Simulation summary

formula, symmetry, method, minimum nearest-neighbour distance for Na [Å]
NaSb, P21/c, DFT (PBE), 3.248